SiC3 (space group P31m) | DFT-LDA | average volume per atom 8 Å^3/atom